PBEsol on HSE06 geometries gives the Nb$_{\mathrm{Zr}}$-F$_{\mathrm{i}}$ complex in baddeleyite (zirconium oxide) (charge -1, spin 1/2, about C1 symmetry, nucleus: Zr with 7 O at 2.04 to 2.30 Å, 3.8 Å from the atom with the most spin) (remark: hardly checked against measurements for such a metal; the isotropic part is numerically unsure by about 3 MHz; the isotropic part lacks core polarization) an isotropic ⁹¹Zr hyperfine coupling a of -7.72 MHz.